{"formula": "single-layer MoS2 with an amorphous SiO2 overlayer", "case": "S atom (bonded to 1 O at 1.57 Å and 3 Mo at 2.36 to 2.38 Å; 1.6 Å from the defect's centre; 1.2 Å into the monolayer MoS2 from the interface) at an O dangling bond (backed by one Si) (charge +1; 0.3 Å into the amorphous SiO2 from the interface) in a stack", "xc": "HSE06 on HSE06+D3(BJ) geometries", "remark": "one small model of the interface; atoms move off their sites", "ground-state IAO charge of S [e]": 0.56}
{"formula": "single-layer MoS2 with an amorphous HfO2 overlayer", "case": "S atom (bonded to 3 Mo at 2.38 to 2.39 Å; 1.6 Å into the monolayer MoS2 from the interface) in a stack", "xc": "HSE06 on HSE06+D3(BJ) geometries", "remark": "one small model of the interface", "ground-state IAO charge of S [e]": -0.20}